Compound  Space group  Method  Density of states within about 0.4 eV of the Fermi energy [states/eV per atom]
AgBa4Rh2  I-42d  HSE06  0.411